First-principles data

Formula & Space group & System & Method & Result & experiment \\
\hline
TiTaSi$_4$ & Amm2, #38 & - & PBEsol & volume 14.3 Å³/atom & - \\
TaSi$_4$C$_5$ & P3m1, #156 & V$_{\mathrm{Si}}^{0}$ (site 1 of 4), periodic cell with 40 atoms & GFN1-xTB (tight binding) & density of states within about 0.4 eV of the Fermi level 0.385 states/eV per atom & - \\
(001) monoclinic HfO$_2$ surface & - & 10.6 Å thick film & r²SCAN & surface energy 1.72 J/m2 & - \\
AlNbN2Br2 & Pm & sheet, 1 layer & PBE+D3(BJ) & electron affinity 4.38 eV & - \\
TeSeO$_6$ & C2, #5 & - & PBE+D3(BJ) & static dielectric constant 8.4 & - \\
KAgO$_2$ & Cmcm, #63 & - & r²SCAN & lattice constant a 4.146 Å; lattice constant b 12.15 Å; lattice constant c 5.920 Å & - \\
Ag$_2$CuSn & P2$_1$/m, #11 & - & PBE & density of states within about 0.2 eV of the Fermi level 0.264 states/eV per atom & - \\
LiScS$_2$ & P3m1, #156 & As$_{\mathrm{S}}$ (site 6 of 6), 1 of 18 replaced & PBE & net spin moment of the cell 1 μB; largest spin moment on one atom 0.294 μB & - \\
HfZrTiN$_3$ & P3m1, #156 & Sc$_{\mathrm{Zr}}$, 11.1% Sc doping & optB88-vdW & density of states within about 0.4 eV of the Fermi level 0.345 states/eV per atom & - \\
wurtzite GaSb & P63mc & (10-10) surface, 7.5 Å film & PBEsol & electron affinity 4.09 eV & GaSb (cubic, F-43m): electron affinity 4.06 eV (300 K) \\
ordered CoSi$_{0.75}$Ge$_{0.25}$ & R3, #146 & - & SevenNet-l3i5+D3(BJ) (machine-learned potential) & formation energy -0.64 eV/atom & - \\
ordered TiMo$_{0.75}$W$_{0.25}$CN & P3m1, #156 & - & PBE & volume 10.3 Å³/atom & - \\